* orthorhombic W2IrNi (Pmm2, #25): optB88-vdW DOS near EF (about ±0.2 eV) 0.672 states/eV per atom, average band velocity magnitude at EF 4.271 10⁵ m/s
* 3R-tantalum carbosulfide (R-3m, #166): vdW-DF3-opt2 DOS near EF (about ±0.2 eV) 0.278 states/eV per atom
* SrIr2O6 (P-31m): rSCAN DOS near EF (about ±0.2 eV) 0.539 states/eV per atom, spin polarization near the Fermi level 45.56 %, largest on-site spin moment 0.590 Bohr magnetons
* ZrTiTa2Mo6 (Amm2), -1.5% biaxial strain in the (001) plane: OFR2 DOS near EF (about ±0.2 eV) 0.847 states/eV per atom
* hexagonal YCo3B2 (P6/mmm, #191), constrained to the ScCo3B2 lattice: GGA-PBEsol DOS near EF (about ±0.2 eV) 0.532 states/eV per atom, largest on-site spin moment 0.000 Bohr magnetons, ab-plane unscreened plasma frequency 2.585 eV, basal-plane ρλ 29.77 10⁻¹⁶ Ω m²
* monoclinic Zr2TaC2 (C2/c, #15): OFR2 DOS near EF (about ±0.2 eV) 0.387 states/eV per atom
* cubic La3YO (Pm-3m, #221): AM05 DOS near EF (about ±0.2 eV) 0.837 states/eV per atom, modulus of rigidity (Hill average) 32.99 GPa, Hill-averaged Young's modulus 82.65 GPa, second-order elastic constant C11 88.61 GPa, second-order elastic constant C12 39.26 GPa, second-order elastic constant C44 40.06 GPa
* ThCr2Si2-type LaNi2As2, under biaxial strain of -1.5% in the (001) plane: GGA-PBEsol DOS near EF (about ±0.2 eV) 0.485 states/eV per atom, E_strain 3.573 meV atom⁻¹, mean in-plane stress σ∥ (positive = tensile) -2.109 GPa
* Hf3TaAs (Pm-3m): SOGGA DOS near EF (about ±0.2 eV) 0.682 states/eV per atom
* tetragonal Cr2PtAu5 (I4/mmm, #139): rVV10 DOS near EF (about ±0.2 eV) 0.536 states/eV per atom, spin polarization near the Fermi level 59.76 %, largest on-site spin moment 3.716 Bohr magnetons
* trigonal Ga2NP (P3m1, #156), under biaxial strain of +2.4% in the (10-10) plane: GGA-PBEsol (remark: doubtful: the average over energy may be far from the value at the Fermi level itself, and can even change the other way) DOS near EF (about ±0.2 eV) 0.084 states/eV per atom
* tetragonal PdNi2Al (P4/mmm, #123), at 2.5 GPa: WC DOS near EF (about ±0.2 eV) 0.879 states/eV per atom, average band velocity magnitude at EF 2.605 10⁵ m/s, spin polarization near the Fermi level -43.85 %, largest on-site spin moment 0.301 Bohr magnetons